Computed values

We ran PBEsol+DMFT on the (100) facet of YRh2As2 in P4/nmm, #129 (4.2 Å film) and found that its largest lasting moment of a d shell in the paramagnet is 0.113 μB, its largest instantaneous moment of a d shell is 1.213 μB and its mass enhancement of the quasiparticles is 1.097.

We ran HSE06 on Ge replacing N (GeN) in Sn2CN2O in Pccn, #56 (1 in 16) (remark: doubtful) and found that its calculated widest gap near the Fermi level is 0.670 eV.

We ran AM05 on S replacing Cl (SCl) in TlSnCl3 in R3c, #161 (1 in 18) (remark: doubtful: it includes the strain energy of another functional's geometry) and found that its substitution energy is 1.9 eV.

When the (0001) surface of TaZn3 in P63/mmc (20.0 Å film) is calculated with GGA-PBEsol, the surface energy is 2.0 J/m2.

We ran GGA-PBEsol on BaCuSO in Pmmm, #47 and found that its volume is 19 Å³/atom.

We ran HSE06+D3(BJ) on neutral antisite Te on the Sn sublattice (TeSn) (next to 6 Te) in HfSnS2Te2 in P3m1, #156 (36-atom cell, from the pure elements) (remark: doubtful: it includes the strain energy of another functional's geometry) and found that its defect formation energy is 0.8 eV.

We ran GGA-PBEsol on K3Ba6BiSb2O3 in C2/m, #12 and found that its calculated band gap is 0.2 eV.

We ran GGA-PBEsol on the (001) surface of YNiAu in P21/c (13.7 Å film) and found that its work function is 3.9 eV.

When a neutral Ni vacancy (VNi) (next to 4 Fe, 4 Ni, 2 Pd and 2 Pt) in Fe3Pt4PdNi4 in Pm, #6 (24-atom cell) is calculated with HSE06, the density of states within about 0.4 eV of the Fermi level is 0.271 states/eV per atom, the spin polarisation near the Fermi level is -23.26 %, the net spin moment of the cell is 31.79 μB and the largest spin moment on one atom is 3.679 μB.

We ran MACE-MPA-0 (machine-learned potential) on LaCoGeN in P4/nmm, #129 (remark: without LO-TO splitting) and found that its top optical phonon is 516 cm-1.

We ran HSE06 on the (001) facet of FeGeO3 clinopyroxene in C2/c, #15 (5.0 Å film) and found that its largest spin moment on one atom is 3.479 μB.

We ran HSE06 on the (010) facet of Ca2MgWN4 in Pmn21, #31 (12.8 Å film) and found that its mean distance to the nearest neighbour is 1.983 Å, its distance between the film's outermost nuclei is 10.34 Å and its shortest distance between two atoms is 1.825 Å.